Calculated properties

CH3CHCH2* on Rh(211) by rev-vdW-DF2 (remark: this method missed its lab check on binding energies) -> harmonic free energy of adsorption at 10 Pa (200 °C) -0.42 eV, harmonic free energy of adsorption at 10 Pa (300 °C) -0.16 eV, harmonic free energy of adsorption at 10 Pa (400 °C) 0.10 eV
N interstitial in a TaC(001)/monoclinic HfO2(001)/TaC(001) stack, interface 1, 2.0 Å from the electrode's surface plane, 7.5×10¹³ /cm² by LAK (remark: one site in one model; the defect moves or rebonds away from this site; not checked against measurements) -> formation energy at the electrode's Fermi level (against N2 molecules) -2.25 eV
Si dangling bond back-bonded to three Si atoms near the Al2O3/Si(001) interface, 0.9 Å into the Si from interface 1, the upper (001) face of Si against Al2O3, total charge +1, reaction: Si-H + H in a bond of the channel → bare Si + H2 by DFT-r2SCAN (remark: one path at one site in one model; an end point may not be fully relaxed; the path dips below its start; the same calculation in HSE06 missed its lab check) -> energy of the initial state relative to the neutral dangling bond alone, H2 in the gas and a hole at the valence edge of Si 0.24 eV
gas-phase ion-pair formation e⁻ + SiPh(OMe) → SiPh⁺ + OCH3⁻ + e⁻ by CCSD(T)//ωB97X-D3(BJ) (remark: not checked against measurements) -> thermochemical threshold energy at 0 K 9.79 eV
aqueous-phase oxidation of GeH2(OH)-TeGeH3 (a model cluster for GeTe) with H2O2 at the Ge-Te bond, 3 extra explicit H2O, [etchant] = 1 M, multistep oxidation, not the lowest path found by ωB97M-V/C-PCM//B3LYP-D4 (remark: this method missed its lab check; probably too high, as this functional overestimates saddles with a long O-O bond) -> Gibbs energy barrier at 25 °C (largest rise from the reactants or any minimum reached first) 121.3 kJ/mol
monoclinic zirconium(IV) oxide, oxygen self-interstitial, charge -1, spin 1/2, about C1 symmetry, nucleus: Zr with 8 O at 2.08 to 2.33 Å, 2.11 Å from the atom with the most spin by DFT-HSE06 (remark: this charge is never the stable one) -> quadrupole coupling eQVzz/h of ⁹¹Zr 25.2 MHz, field-gradient asymmetry η 0.23, net spin on the atom (in its Voronoi cell) -0.018 electrons, net s spin on the atom (in its PAW sphere) -0.004 electrons, net p spin on the atom (in its PAW sphere) -0.001 electrons, net d spin on the atom (in its PAW sphere) -0.014 electrons
unsupported 5-cation-layer HfO2 (111) slab cleaved from the cubic Fm-3m phase, at -3% biaxial strain, bare, held to its symmetry by r²SCAN+rVV10 (remark: not checked against measurements; keeps its phase only while its symmetry is held; the k-mesh can miss a band edge) -> electron affinity (from the bulk band edge, mean of both faces) 3.08 eV
beta-trisilicon tetranitride in P6_3/m, hydrogen in an interstitial position, total magnetic moment 1 μB for q = 0 and 0 μB for q = -1, metastable configuration at q = -1 by DD-r²SCAN + one-dimensional multiphonon theory with HSE06 coupling (remark: one charge is never the lowest (negative U); one vibration describes it poorly; other routes probably dominate; near or past the s-wave limit, so it only shows fast capture; depends on where the coupling is taken; such values missed their lab check badly, and real capture can be far faster) -> direct multiphonon capture cross-section at 300 K (hole capture at charge -1) 1.1e-16 cm²